Calculated properties

compound  symmetry  system  functional  result
Ti<sub>5</sub>IrPt<sub>4</sub>  P4/mmm  Mössbauer hyperfine parameters of 193Ir  r2SCAN meta-GGA  quadrupolar splitting for Ir 1.83 mm/s; EFG V<sub>zz</sub> (Ir) 11.9 ×10²¹ V/m²; asymmetry parameter η of the Ir EFG tensor 0.00
Mn<sub>2</sub>PdAu<sub>2</sub>  C2/m  Mössbauer hyperfine parameters of 197Au  r2SCAN meta-GGA  quadrupolar splitting for Au -1.08 mm/s; EFG V<sub>zz</sub> (Au) -10.2 ×10²¹ V/m²; asymmetry parameter η of the Au EFG tensor 0.07
Au<sub>3</sub>SnBi<sub>3</sub>  R-3  Mössbauer hyperfine parameters of 197Au  r2SCAN+rVV10  quadrupolar splitting for Au 1.68 mm/s; EFG V<sub>zz</sub> (Au) 13.9 ×10²¹ V/m²; asymmetry parameter η of the Au EFG tensor 0.94
Y<sub>2</sub>Fe<sub>3</sub>Ir<sub>2</sub>B<sub>4</sub>  Fmmm  Mössbauer hyperfine parameters of 193Ir  r2SCAN meta-GGA  quadrupolar splitting for Ir 3.25 mm/s; EFG V<sub>zz</sub> (Ir) 21.1 ×10²¹ V/m²; asymmetry parameter η of the Ir EFG tensor 0.01
PbAuF<sub>5</sub>  C2/c  Mössbauer hyperfine parameters of 197Au  r2SCAN+rVV10  quadrupolar splitting for Au -1.51 mm/s; EFG V<sub>zz</sub> (Au) -13.8 ×10²¹ V/m²; asymmetry parameter η of the Au EFG tensor 0.42
Y<sub>3</sub>CuAu<sub>2</sub>Cd<sub>2</sub>In  Amm2  Mössbauer hyperfine parameters of 197Au  r2SCAN meta-GGA  quadrupolar splitting for Au 2.22 mm/s; EFG V<sub>zz</sub> (Au) 20.9 ×10²¹ V/m²; asymmetry parameter η of the Au EFG tensor 0.15
AuNb<sub>2</sub>Se<sub>6</sub>  C2/m  Mössbauer hyperfine parameters of 197Au  r2SCAN+rVV10  quadrupolar splitting for Au 1.55 mm/s; EFG V<sub>zz</sub> (Au) 14.5 ×10²¹ V/m²; asymmetry parameter η of the Au EFG tensor 0.22
Y<sub>5</sub>Ir<sub>2</sub>Ag  I4/mcm  Mössbauer hyperfine parameters of 193Ir  r2SCAN meta-GGA  quadrupolar splitting for Ir -2.12 mm/s; EFG V<sub>zz</sub> (Ir) -13.2 ×10²¹ V/m²; asymmetry parameter η of the Ir EFG tensor 0.51